{"formula": "hydroxylated monoclinic HfO2(-111), with 2.3 terminal OH, 2.3 bridging OH and 2.3 H2O per nm²", "case": "surface Hf atom (bonded to 6 O, and to N of the adsorbate; 1.9 Å below the adsorbate-free surface's top heavy atom) beside intact adsorbed Hf(NMe2)4, coverage 0.76 per nm²", "xc": "PBEsol ΔSCF on r²SCAN+rVV10 geometries", "remark": "its lab check passed, but had no case like this; at best metastable, as a reacted form is lower; a bond of the surface opens; less sure for a transition metal in a compound", "Hf 4f7/2 CLS relative to the substrate component [eV]": 0.04}